Simulation summary

With r²SCANh, we obtain for Ga16Ge7CS8 in I-4 a formation energy from the elements of -0.35 eV atom⁻¹.